{"formula": "unsupported (10-11) film of hexagonal (P-3m1) La2O3, 6 cation layers thick", "case": "3 HF adsorbed per side per 55 Å², (2×1) surface unit cell, indices of the 3.9 × 3.9 × 6.1 Å bulk cell", "xc": "r2SCAN+rVV10", "remark": "not checked against measurements", "⟨M–F⟩ bond length of 2-coordinated surface F atoms [Å]": 2.42, "mean net Bader charge of surface F coordinated to 2 metal atoms [e]": -0.82, "⟨M–F⟩ bond length of 4-coordinated surface F atoms [Å]": 2.63, "mean net Bader charge of surface F coordinated to 4 metal atoms [e]": -0.84, "⟨M–O⟩ bond length of 3-coordinated surface O atoms [Å]": 2.28, "mean net Bader charge of surface O coordinated to 3 metal atoms [e]": -1.32}